Computed values

## cubic AlNi [Pm-3m], vacancy-assisted chromium migration, substitutional on the Al site, paired with V_Al
RPBE on r2SCAN geometries results
remark: not checked against measurements; in the lowest pair an atom of Ni has filled the Al vacancy and left its own site empty
solute-vacancy binding energy (positive if they attract): 0.06 eV

## tetragonal MoSi2 [I4/mmm], vacancy-assisted scandium migration, substitutional on the Mo site, paired with V_Mo
r2SCAN results
remark: not checked against measurements; may not be converged with the cell's size
solute-vacancy binding energy (positive if they attract): 0.20 eV

## ZrSi2 [Cmcm], Cu migration by the vacancy mechanism, on Si's site, paired with a vacancy of Si, axes c < a < b
RPBE on r2SCAN geometries results
remark: not checked against measurements
solute-vacancy binding energy (positive if they attract): -0.24 eV

## hexagonal MoP [P-6m2], vacancy-assisted vanadium migration, substitutional on the Mo site, paired with V_Mo
RPBE on r2SCAN geometries results
remark: not checked against measurements
solute-vacancy binding energy (positive if they attract): 0.00 eV

## orthorhombic MoN [Pnma], vacancy-assisted zinc migration, substituting for Mo, with an Mo vacancy partner, cell setting b < c < a
PBEsol on r2SCAN geometries results
remark: not checked against measurements; the perfect host can distort, which makes this less sure; a structure wasn't relaxed in its final electronic state
solute-vacancy binding energy (positive if they attract): 0.26 eV

## Pd2Si [P-62m], Zn migration by the vacancy mechanism, on Pd's site, paired with a vacancy of Pd
PBEsol on r2SCAN geometries results
remark: not checked against measurements
solute-vacancy binding energy (positive if they attract): 0.08 eV

## hexagonal VN [P-6m2], vacancy-assisted cadmium migration, on the V sublattice, in a pair with one V vacancy
RPBE on r2SCAN geometries results
remark: not checked against measurements; a structure wasn't relaxed in its final electronic state
solute-vacancy binding energy (positive if they attract): 0.63 eV

## OsAl [Pm-3m], Be migration by the vacancy mechanism, on Os's site, paired with a vacancy of Os
r2SCAN results
remark: not checked against measurements
solute-vacancy binding energy (positive if they attract): 0.31 eV

## orthorhombic TiSi [Pnma], vacancy-assisted vanadium migration, substituting for Ti, with an Ti vacancy partner, cell setting b < c < a
r2SCAN results
remark: not checked against measurements
solute-vacancy binding energy (positive if they attract): 0.16 eV

## hexagonal TaN [P-62m], vacancy-assisted yttrium migration, substitutional on the Ta site, paired with V_Ta
optB86b-vdW on r2SCAN geometries results
remark: not checked against measurements; may not be converged with the cell's size
solute-vacancy binding energy (positive if they attract): -0.32 eV

## hexagonal MoC [P-6m2], vacancy-assisted lithium migration, substitutional on the Mo site, paired with V_Mo
optB86b-vdW on r2SCAN geometries results
remark: not checked against measurements
solute-vacancy binding energy (positive if they attract): 0.42 eV

## Ta2N [P-31m], Cr migration by the vacancy mechanism, on Ta's site, paired with a vacancy of Ta
RPBE on r2SCAN geometries results
remark: not checked against measurements
solute-vacancy binding energy (positive if they attract): 0.31 eV